Simulation summary

At the r2SCAN+rVV10 level, the tetragonal (P42/nmc) phase of ZrO2 doped with Ni on 3.12% of cation sites, with 1.56% of the O sites vacant for charge compensation (zero pressure, one Zr31NiO63 SQS) shows an effective coordination number of Ni of 4.8, a mean bond length of Ni of 2.066 Å, an effective coordination number of Zr of 6.7, a mean bond length of Zr of 2.154 Å, an effective coordination number of O of 3.4 and a mean bond length of O of 2.151 Å. At the r2SCAN+rVV10 level, nickel-doped ZrO2 in the polar Pca2_1 phase, Ni on 9.38% of cation sites with compensating V_O on 4.69% of O sites (zero pressure, one Zr29Ni3O61 SQS) shows an effective coordination number of Ni of 4.9, a mean bond length of Ni of 2.039 Å, an effective coordination number of Zr of 6.5, a mean bond length of Zr of 2.135 Å, an effective coordination number of O of 3.4 and a mean bond length of O of 2.130 Å.